Simulation summary

- orthorhombic AlRh₂ (Pnma): DFT-r2SCAN interband ε_2 at 0.5 eV 83, interband ε_2 at 0.75 eV 65, interband ε_2 at 1 eV 49, interband ε_2 at 1.25 eV 47, interband ε_2 at 1.5 eV 41, interband ε_2 at 2 eV 30
- tetragonal TiAgLaO₄ (P4/nmm): DFT-r2SCAN average net Bader charge per Ag atom 0.67 e, average net Bader charge per La atom 2.12 e, average net Bader charge per Ti atom 2.28 e, average net Bader charge per O atom -1.27 e